Computed values

Crystal	Symmetry	Method	Remark	Magnetic moment [μ_B/atom]
HfCaBaO4	Pnma	hybrid DFT (HSE06)	-	0.00
AgSb2O6	C2/m	DFT (r2SCAN)	-	0.00
BeAl2C2	P-3m1	DFT (r2SCAN)	-	0.00
Tc2Ti	I4/mmm	DFT (r2SCAN)	-	0.00
KSr2NClF	P3m1	HSEsol	-	0.00
Mn4Co3O14	R3	r²SCAN+U+rVV10	the magnetic order is undecided	0.62
MoNa2Te4O12	C2/c	DFT (r2SCAN)	-	0.00
CuBe4BTe6	C222	r²SCAN+rVV10	-	0.00